Q: What does DFT (r2SCAN) give for ScZrSi2P2 (P4mm) (on the lattice of ScZrSi2As2)?
A: The wavenumber of the lowest-lying optical phonon at the Brillouin zone centre (negative if imaginary) is 84.01 1/cm.

Q: What does rev-vdW-DF2 give for boron monoselenide (P-3m1)?
A: The wavenumber of the lowest-lying optical phonon at the Brillouin zone centre (negative if imaginary) is 125.8 1/cm, the average lattice thermal conductivity at 300 K is 68.31 W/(m K), the lattice thermal conductivity perpendicular to the c axis at 300 K is 101.2 W/(m K) and the κ$_{l}$,avg (300 K, no isotope scattering) is 133.7 W/(m K).

Q: What does SevenNet-l3i5 (machine-learned potential) give for MgInNO (Pmc2$_{1}$)?
A: The wavenumber of the lowest-lying optical phonon at the Brillouin zone centre (negative if imaginary) is 72.71 1/cm.

Q: What does DFT-PBEsol give for Zr$_{2}$RuGe (P2$_{1}$/m) (keeping the Zr$_{2}$CoGe lattice)?
A: The wavenumber of the lowest-lying optical phonon at the Brillouin zone centre (negative if imaginary) is 92.66 1/cm.

Q: What does DFT (r2SCAN) give for Al$_{3}$PSb$_{2}$ (P3m1) (+0.8% [0001] uniaxial strain)?
A: The wavenumber of the lowest-lying optical phonon at the Brillouin zone centre (negative if imaginary) is 38.99 1/cm, the average lattice thermal conductivity at 300 K is 24.79 W/(m K), the lattice thermal conductivity perpendicular to the c axis at 300 K is 28.52 W/(m K) and the κ$_{l}$,avg (300 K, no isotope scattering) is 25.28 W/(m K).

Q: What does hybrid DFT (HSE06) give for BaPt$_{3}$ (R-3m) (-3% [11-20] uniaxial strain)?
A: The wavenumber of the lowest-lying optical phonon at the Brillouin zone centre (negative if imaginary) is 24.25 1/cm.

Task: estimate the DFT-PBEsol result for strontium peroxide (C2/c).
Answer: wavenumber of the lowest-lying optical phonon at the Brillouin zone centre (negative if imaginary) 106.7 1/cm, average lattice thermal conductivity at 300 K 4.770 W/(m K) and κ$_{l}$,avg (300 K, no isotope scattering) 4.779 W/(m K)

Task: estimate the HSE06+D3(BJ) result for Zr$_{2}$SiAsTe$_{2}$ (P-4m2) (+1.5% (001) biaxial strain) (remark: doubtful: it relaxed to a cell whose proportions differ from the given one's by over 8%).
Answer: wavenumber of the lowest-lying optical phonon at the Brillouin zone centre (negative if imaginary) 87.41 1/cm

Q: What does GAM give for Yb2O2Se (P-3m1)?
A: The wavenumber of the lowest-lying optical phonon at the Brillouin zone centre (negative if imaginary) is 91.69 1/cm.

Task: estimate the DFT-PBEsol result for GaAl$_{3}$N$_{3}$As (P3m1) (-2.4% (0001) biaxial strain).
Answer: wavenumber of the lowest-lying optical phonon at the Brillouin zone centre (negative if imaginary) 50.56 1/cm

Q: What does DFT (r2SCAN) give for Hf$_{3}$TaN$_{3}$ (R3m) (keeping the Hf$_{3}$ZrN$_{3}$ lattice)?
A: The wavenumber of the lowest-lying optical phonon at the Brillouin zone centre (negative if imaginary) is 58.33 1/cm.

Task: estimate the DFT (LDA) result for Sb$_{2}$S$_{2}$Se (R-3m) (-2.25% (0001) biaxial strain) (remark: doubtful: it relaxed to a cell whose proportions differ from the given one's by over 8%).
Answer: wavenumber of the lowest-lying optical phonon at the Brillouin zone centre (negative if imaginary) 66.16 1/cm

Q: What does DFT (LDA) give for KInO2 (P63/mmc) (-1% biaxial strain in the (11-20) plane)?
A: The wavenumber of the lowest-lying optical phonon at the Brillouin zone centre (negative if imaginary) is 61.48 1/cm.

Task: estimate the SevenNet-l3i5 (machine-learned potential) result for IrNiCu$_{4}$ (P4/mmm).
Answer: wavenumber of the lowest-lying optical phonon at the Brillouin zone centre (negative if imaginary) 62.62 1/cm

Q: What does DFT-PBEsol give for ZrAuInSn (Pmmm)?
A: The wavenumber of the lowest-lying optical phonon at the Brillouin zone centre (negative if imaginary) is 61.76 1/cm, the λ$_{ep}$ is 0.472 and the electron mean free path λ (300 K) is 7.305 nm.

Q: What does DFT (r2SCAN) give for Cu$_{4}$Ni$_{2}$Sn$_{3}$Sb$_{3}$ (R32) (biaxially strained by +3% in the (11-20) plane, cell otherwise fixed)?
A: The wavenumber of the lowest-lying optical phonon at the Brillouin zone centre (negative if imaginary) is 71.98 1/cm.

Task: estimate the HISS result for LaHfCu2 (P4/mmm) (on the lattice of LaHfRh2).
Answer: wavenumber of the lowest-lying optical phonon at the Brillouin zone centre (negative if imaginary) 70.08 1/cm

Q: What does MACE-MPA-0 (machine-learned potential) give for MnCoPtNi (Pmmm) (+1.5% (001) biaxial strain)?
A: The wavenumber of the lowest-lying optical phonon at the Brillouin zone centre (negative if imaginary) is 139.1 1/cm.

Q: What does DFT (LDA) give for AgIn2 (Fm-3m) (on the lattice of CuIn2)?
A: The wavenumber of the lowest-lying optical phonon at the Brillouin zone centre (negative if imaginary) is 149.2 1/cm.

Task: estimate the PBEsol+D3 result for LaHCl$_{2}$ (R3m).
Answer: wavenumber of the lowest-lying optical phonon at the Brillouin zone centre (negative if imaginary) 158.9 1/cm

Task: estimate the vdW-DF-C09 result for MgRuGa (Pmmm) (+0.8% (100) biaxial strain).
Answer: wavenumber of the lowest-lying optical phonon at the Brillouin zone centre (negative if imaginary) 144.1 1/cm

Task: estimate the DFT (r2SCAN) result for Rb$_{2}$Ca$_{2}$SbBi (P4mm) (uniaxial [100] strain of +3%, laterally clamped).
Answer: wavenumber of the lowest-lying optical phonon at the Brillouin zone centre (negative if imaginary) 39.19 1/cm, mean high-frequency relative permittivity 5.773 and static refractive index n(0) averaged over directions 2.403

Q: What does DFT (r2SCAN) give for Ce4Mn4SiGe3 (I4mm) (at 15 GPa)?
A: The wavenumber of the lowest-lying optical phonon at the Brillouin zone centre (negative if imaginary) is 71.67 1/cm.

Q: What does DFT (r2SCAN) give for InHfF5 (Imm2) (on the lattice of InTiF5)?
A: The wavenumber of the lowest-lying optical phonon at the Brillouin zone centre (negative if imaginary) is -86.39 1/cm, the mean high-frequency relative permittivity is 2.612 and the static refractive index n(0) averaged over directions is 1.616.

Task: estimate the SevenNet-l3i5 (machine-learned potential) result for TiMo$_{2}$SiC$_{4}$ (P3m1) (remark: doubtful: it relaxed to a cell whose proportions differ from the given one's by over 8%).
Answer: wavenumber of the lowest-lying optical phonon at the Brillouin zone centre (negative if imaginary) 32.31 1/cm

Task: estimate the PET-OMAD-S (machine-learned potential) result for HgZn$_{4}$SeTe$_{4}$ (Cm).
Answer: wavenumber of the lowest-lying optical phonon at the Brillouin zone centre (negative if imaginary) 23.80 1/cm

Task: estimate the SevenNet-0+D3(BJ) (machine-learned potential) result for In$_{3}$GaSe$_{3}$S (Cm) (+0.5% [001] uniaxial strain).
Answer: wavenumber of the lowest-lying optical phonon at the Brillouin zone centre (negative if imaginary) 31.59 1/cm

Q: What does MACE-MPA-0 (machine-learned potential) give for CaMg$_{2}$Ni$_{2}$ (I4/mmm)?
A: The wavenumber of the lowest-lying optical phonon at the Brillouin zone centre (negative if imaginary) is 111.6 1/cm.

Task: estimate the DFT (r2SCAN) result for RbHgAlF$_{6}$ (P312) (keeping the RbHgGaF$_{6}$ lattice).
Answer: wavenumber of the lowest-lying optical phonon at the Brillouin zone centre (negative if imaginary) 53.15 1/cm

Task: estimate the HSE12s result for CaMg$_{2}$Cd$_{2}$ (I4/mmm).
Answer: wavenumber of the lowest-lying optical phonon at the Brillouin zone centre (negative if imaginary) 70.61 1/cm

Task: estimate the DFT-PBEsol result for ZnIn2Te2Se2 (C2).
Answer: wavenumber of the lowest-lying optical phonon at the Brillouin zone centre (negative if imaginary) 53.26 1/cm

Task: estimate the r2SCAN+rVV10 result for GaBi3SeTe5 (Pm).
Answer: wavenumber of the lowest-lying optical phonon at the Brillouin zone centre (negative if imaginary) -37.96 1/cm